one ruthenium atom on an unsupported 1T-phase SnS2 monolayer with one sulfur vacancy on the upper side, as adsorbed, incident from above
functional: r²SCAN+rVV10
minimum Ru–S separation: 2.28 Å